Computed values

Vacancy-assisted Hf migration in cobalt disilicide [Fm3̄m, cubic] (starting from Hf on Co's site and a vacancy of Co, whose lowest pair has Hf moved to Si's site, rich limits set by the pure elements or spontaneous vacancies, ignoring other compounds) was studied in PBEsol on r²SCAN geometries (remark: the same calculation in r2SCAN missed its lab check; a structure wasn't relaxed in its final electronic state; an upper bound; diffusion in real samples may be far faster), where its diffusion activation energy at the equilibrium vacancy concentration under Co-rich conditions equals 3.97 eV and its diffusion activation energy at the equilibrium vacancy concentration under Si-rich conditions equals 2.23 eV. Within TASK, an As vacancy near the interface of pseudomorphic In0.5Ga0.5As on InP(001) (6.6 Å into the In0.5Ga0.5As from interface 1, at a site bonded to 2 Ga + 2 In) (remark: one site in one model; one charge is only metastable; not converged with the cell's size; the same calculation in HSE06 missed its lab check) is found to have a (-1/-2) charge transition level above the VBM of In₀.₅Ga₀.₅As of 1.11 eV. Within PBEsol on rescaled r²SCAN geometries, a free-standing [110] nanowire (d = 0.63 nm) of Os₂Al₃ [I4/mmm, tetragonal] (10 atoms per repeat, as Al6Os4) (remark: functionals differ widely on its moments) is found to have a N(E_F) of 0.724 states/(eV atom). An O atom (bonded to 2 In and 2 Zn; 3.72 Å from the defect) at an O vacancy holding one H (charge -1; as H on metal; the missing O was bonded to 1 In and 3 Zn; nearest metals Zn at 2.0 Å, Zn at 2.2 Å, In at 2.2 Å, Zn at 2.4 Å and Zn at 3.2 Å) in amorphous mixed oxide of indium, gallium and zinc in the atomic proportions 2:1:3 was studied in r²SCAN (remark: such values missed their lab check; a learned potential made the glass; it may ionize in a larger cell; metals trap two of the electrons, and in HSE06 such forms are almost never as stable as charge +1), where its NQCC C_Q for ¹⁷O equals 2.09 MHz and its quadrupole asymmetry parameter η equals 0.47.